clean TaC(100) surface, recoil ejection of C from the surface, PKA: outermost C with 5 C–Ta bonds to the surface, E$_{PKA}$ = 9.255 eV, direction: outward normal, cell: 0.79 nm², temperature: 0 K, one trajectory by r2SCAN molecular dynamics -> rise of the C (at 4.48 fs) 0.54 Å, rise of the C (at 9.33 fs) 1.07 Å, rise of the C (at 13.99 fs) 1.52 Å, rise of the C (at 20.88 fs) 2.04 Å, rise of the C (at 29.58 fs) 2.57 Å, rise of the C (at 38.38 fs) 3.02 Å
dissociation of adsorbed Ir(CH$_3$C(O)CC(CH$_3$)O)(acac) into Ir(acac)* and CH$_3$C(O)CC(CH$_3$)O* on Ir(211), acac: acetylacetonate by harmonic transition-state theory on RPBE//rev-vdW-DF2 -> log10 of the forward rate constant in s⁻¹ (200 °C) 0.7, log10 of the forward rate constant in s⁻¹ (300 °C) 2.7, log10 of the forward rate constant in s⁻¹ (400 °C) 4.0, log10 of the backward rate constant in s⁻¹ (300 °C, per site at unit coverages) -1.6
clean Ru(0001) surface, reaction Hf(NMe2)4 → C8H23HfN4* + H* (by C-H scission; Hf(NMe2)4 = tetrakis(dimethylamido)hafnium) at a full inhibitor layer of diethyl sulfide (bound by Et2S → C2H5S* + C2H5*; 2.5 per nm²), less one molecule per cell,, 1.57 nm² periodic slab, gas held at 10 Pa by transition-state theory on r2SCAN+rVV10 (remark: not checked against measurements; no path to this product was searched; the inhibitors move aside, over an unknown barrier; with estimated vibrations) -> log10 of the reverse rate constant in s⁻¹ (250 °C) -1.6
non-crystalline In-Ga oxide of metal composition In:Ga = 1:1, O atom (bonded to 4 In; 2.84 Å from the defect) at interstitial H (charge -1; as H on metal; nearest metals In at 1.9 Å, In at 2.3 Å, In at 2.7 Å, In at 3.2 Å and Ga at 3.4 Å) by r²SCAN (remark: such values missed their lab check; a learned potential made the glass; usually not the lowest form at this charge) -> quadrupole coupling C_Q of ¹⁷O -1.63 MHz, field-gradient asymmetry η 0.80